Formula & Method & Remark & Result \\
\hline
single oxygen atom on the (0001) face of ruthenium & transition-state theory on RPBE with r2SCAN+rVV10's prefactor & the same calculation in r2SCAN+rVV10 missed its lab check on barriers & rate per path of hopping in the easiest direction (25 °C) 250 s⁻¹; rate per path of hopping in the easiest direction (100 °C) 33000 s⁻¹; rate per path of hopping in the easiest direction (250 °C) 9.1e+06 s⁻¹; rate per path of hopping in the easiest direction (400 °C) 2.1e+08 s⁻¹ \\
isolated Cu adatom on strained Ir(111) (in-plane εxx = εyy = −1.5%) & transition-state theory on RPBE with r2SCAN+rVV10's prefactor & not checked against measurements & rate per path of hopping in the easiest direction (25 °C) 1.4e+10 s⁻¹; rate per path of hopping in the easiest direction (100 °C) 3.9e+10 s⁻¹ \\
lone cobalt adatom on a pseudomorphic Ti monolayer film on Ta(110) & transition-state theory on RPBE with PBEsol's prefactor & not checked against measurements; functionals disagree on its spin; the added element's arrangement is assumed & rate per path of hopping in the easiest direction (25 °C) 4.4e+06 s⁻¹; rate per path of hopping in the easiest direction (100 °C) 5.9e+07 s⁻¹; rate per path of hopping in the easiest direction (250 °C) 1.1e+09 s⁻¹; rate per path of hopping in the easiest direction (400 °C) 5.8e+09 s⁻¹ \\
lone copper adatom on a pseudomorphic Nb monolayer film on W(110) & transition-state theory on r2SCAN+rVV10 & not checked against measurements; the added element's arrangement is assumed & rate per path of hopping in the easiest direction (25 °C) 7.3e+07 s⁻¹; rate per path of hopping in the easiest direction (100 °C) 5.1e+08 s⁻¹; rate per path of hopping in the easiest direction (250 °C) 4.6e+09 s⁻¹; rate per path of hopping in the easiest direction (400 °C) 1.6e+10 s⁻¹ \\